| crystal | system | method | remark | elastic constant C44 [GPa] | elastic constant C55 [GPa] | elastic constant C66 [GPa] |
|---|---|---|---|---|---|---|
| ZrO$_2$ (polar orthorhombic, No. 29) doped with La and Ta on 6.25% and 6.25% of the cation sites respectively | (001) film, +2% biaxial strain, Zr$_{28}$La$_2$Ta$_2$O$_{64}$ SQS cell, single domain, axis 1 = long axis, axis 3 ∥ P (fluorite reference) | DFT-LDA | not checked against measurements | 79 | 70 | 100 |
| Y-doped polar orthorhombic Hf$_{0.5}$Zr$_{0.5}$O$_2$ (Pca2₁) with Y on 6.25% of cation sites and charge-compensating vacancies on 1.56% of O sites | (111) film, -2% biaxial strain, Hf$_{15}$Zr$_{15}$Y$_2$O$_{63}$ SQS cell, single domain, axis 1 = long axis, axis 3 ∥ P (fluorite reference) | r²SCAN | not checked against measurements | 86 | 83 | 121 |
| ZrO$_2$ (polar orthorhombic, No. 29) doped with Mg and W on 3.12% and 3.12% of the cation sites respectively | zero external stress, one Zr$_{30}$MgWO$_{64}$ SQS supercell, one domain, index 1 for the long axis and 3 for the polar axis, pointing along P relative to fluorite | GGA-PBEsol | not checked against measurements | 78 | 79 | 113 |
| titanium-doped HfO$_2$ in the polar Pca2_1 phase, Ti on 12.5% of cation sites | (111) film, +2% biaxial strain, Hf$_{28}$Ti$_4$O$_{64}$ SQS cell, single domain, axis 1 = long axis, axis 3 ∥ P (fluorite reference) | r²SCAN | not checked against measurements | 82 | 6 | 91 |
| titanium-doped HfO$_2$ in the polar Pca2_1 phase, Ti on 6.25% of cation sites | (001) film, +1% biaxial strain, Hf$_{30}$Ti$_2$O$_{64}$ SQS cell, single domain, axis 1 = long axis, axis 3 ∥ P (fluorite reference) | GGA-PBEsol | not checked against measurements | 84 | 71 | 116 |
| Ba-doped polar orthorhombic ZrO$_2$ (Pca2₁) with Ba on 3.12% of cation sites and charge-compensating vacancies on 1.56% of O sites | (111) film, 0% biaxial strain, Zr$_{31}$BaO$_{63}$ SQS cell, single domain, axis 1 = long axis, axis 3 ∥ P (fluorite reference) | r2SCAN+rVV10 | not checked against measurements | 85 | 83 | 113 |
| HfO$_2$ in space group Pca2₁ (No. 29) | (101) film with ε$_{xx}$ = ε$_{yy}$ = 0% in the film plane, monodomain, index 1 for the long axis, index 3 for the polarization direction relative to fluorite | DFT-LDA | not checked against measurements | 97 | 103 | 145 |
| polar orthorhombic (Pca21) Hf0.5Zr0.5O2 with Te on 3.12% of the cation sites | stress-free, one quasi-random Zr16Hf15TeO64 cell, single domain, axis 1 the long one and 3 along the polarization as counted from fluorite | r²SCAN | not checked against measurements | 91 | 88 | 124 |
| polar orthorhombic (Pca21) Hf0.5Zr0.5O2 with Mg on 6.25% of the cation sites and compensating vacancies on 3.12% of the O sites | (111) film at +2% biaxial strain, one quasi-random Hf15Zr15Mg2O62 cell, single domain, axis 1 the long one and 3 along the polarization as counted from fluorite | r²SCAN | not checked against measurements | 68 | 52 | 83 |
| Er-doped polar orthorhombic ZrO$_2$ (Pca2₁) with Er on 6.25% of cation sites and charge-compensating vacancies on 1.56% of O sites | zero external stress, one Zr$_{30}$Er$_2$O$_{63}$ SQS supercell, one domain, index 1 for the long axis and 3 for the polar axis, pointing along P relative to fluorite | r²SCAN | not checked against measurements | 80 | 72 | 107 |
| Hf$_{0.5}$Zr$_{0.5}$O$_2$ (polar orthorhombic, No. 29) doped with La and W on 12.5% and 6.25% of the cation sites respectively | zero external stress, one Hf$_{13}$Zr$_{13}$La$_4$W$_2$O$_{64}$ SQS supercell, one domain, index 1 for the long axis and 3 for the polar axis, pointing along P relative to fluorite | r²SCAN | not checked against measurements | 66 | 45 | 89 |
| ZrO$_2$ in space group Pca2₁ (No. 29) | (101) film with ε$_{xx}$ = ε$_{yy}$ = +1% in the film plane, monodomain, index 1 for the long axis, index 3 for the polarization direction relative to fluorite | r2SCAN+rVV10 | not checked against measurements | 84 | 83 | 119 |
| polar orthorhombic (Pca21) ZrO2 with Sr on 6.25% of the cation sites and compensating vacancies on 3.12% of the O sites, with the dopants filling adjacent cation planes in turn, normal to the polar phase's b axis | stress-free, Zr30Sr2O62 cell, single domain, axis 1 the long one and 3 along the polarization as counted from fluorite | r2SCAN+rVV10 | not checked against measurements | 82 | 70 | 100 |
| Sc-doped polar orthorhombic HfO$_2$ (Pca2₁) with Sc on 6.25% of cation sites and charge-compensating vacancies on 1.56% of O sites | (001) film, -2% biaxial strain, Hf$_{30}$Sc$_2$O$_{63}$ SQS cell, single domain, axis 1 = long axis, axis 3 ∥ P (fluorite reference) | GGA-PBEsol | not checked against measurements | 87 | 95 | 137 |
| Al–Sc co-doped polar o-phase Hf$_{0.5}$Zr$_{0.5}$O$_2$ (Pca2_1) with Al on 6.25% and Sc on 6.25% of cation sites, compensated by vacancies on 3.12% of O sites | zero external stress, one Hf$_{14}$Zr$_{14}$Al$_2$Sc$_2$O$_{62}$ SQS supercell, one domain, index 1 for the long axis and 3 for the polar axis, pointing along P relative to fluorite | r2SCAN+rVV10 | not checked against measurements; a more distorted form of the stress-free polar phase is lower | 64 | 52 | 101 |
| Gd-doped polar orthorhombic Hf$_{0.5}$Zr$_{0.5}$O$_2$ (Pca2₁) with Gd on 6.25% of cation sites and charge-compensating vacancies on 1.56% of O sites | (001) film, 0% biaxial strain, Hf$_{15}$Zr$_{15}$Gd$_2$O$_{63}$ SQS cell, single domain, axis 1 = long axis, axis 3 ∥ P (fluorite reference) | GGA-PBEsol | not checked against measurements | 81 | 76 | 111 |
| Sr-doped polar orthorhombic ZrO$_2$ (Pca2₁) with Sr on 3.12% of cation sites and charge-compensating vacancies on 1.56% of O sites | (111) film, -2% biaxial strain, Zr$_{31}$SrO$_{63}$ SQS cell, single domain, axis 1 = long axis, axis 3 ∥ P (fluorite reference) | r2SCAN+rVV10 | not checked against measurements | 87 | 90 | 121 |
| polar orthorhombic (Pca21) HfO2 with N on 1.56% of the anion sites and F on 1.56% of the anion sites | stress-free, Hf32O62NF cell, single domain, axis 1 the long one and 3 along the polarization as counted from fluorite | HSE | not checked against measurements | 98 | 91 | 133 |
| polar orthorhombic (Pca21) Hf0.5Zr0.5O2 with La on 6.25% of the cation sites and Ta on 6.25% of the cation sites | stress-free, one quasi-random Hf14Zr14La2Ta2O64 cell, single domain, axis 1 the long one and 3 along the polarization as counted from fluorite | HSE | not checked against measurements | 88 | 77 | 117 |
| Sc-doped polar orthorhombic Hf$_{0.5}$Zr$_{0.5}$O$_2$ (Pca2₁) with Sc on 6.25% of cation sites and charge-compensating vacancies on 1.56% of O sites | (111) film, -2% biaxial strain, Hf$_{15}$Zr$_{15}$Sc$_2$O$_{63}$ SQS cell, single domain, axis 1 = long axis, axis 3 ∥ P (fluorite reference) | DFT-LDA | not checked against measurements | 86 | 96 | 131 |
| polar Pca2₁ HfO$_2$ with cation-site Gd and anion-site F fractions of 3.12% and 1.56% respectively | zero external stress, one Hf$_{31}$GdO$_{63}$F SQS supercell, one domain, index 1 for the long axis and 3 for the polar axis, pointing along P relative to fluorite | HSE | not checked against measurements | 97 | 88 | 131 |
| Mg-doped polar orthorhombic HfO$_2$ (Pca2₁) with Mg on 6.25% of cation sites and charge-compensating vacancies on 3.12% of O sites | (111) film, +2% biaxial strain, Hf$_{30}$Mg$_2$O$_{62}$ SQS cell, single domain, axis 1 = long axis, axis 3 ∥ P (fluorite reference) | r²SCAN | not checked against measurements | 70 | 56 | 88 |
| In-doped polar orthorhombic ZrO$_2$ (Pca2₁) with In on 6.25% of cation sites and charge-compensating vacancies on 1.56% of O sites | (001) film, 0% biaxial strain, Zr$_{30}$In$_2$O$_{63}$ SQS cell, single domain, axis 1 = long axis, axis 3 ∥ P (fluorite reference) | GGA-PBEsol | not checked against measurements | 76 | 75 | 106 |
| Ce-doped o-HfO$_2$ (Pca2₁) at 12.5% of the cation sites, with the dopants layered in successive adjacent cation planes perpendicular to a | fully relaxed (zero stress), Hf$_{28}$Ce$_4$O$_{64}$ supercell, single ferroelectric domain, Voigt axes 1 ∥ long lattice vector and 3 ∥ P counted from fluorite | DFT-LDA | not checked against measurements | 91 | 92 | 128 |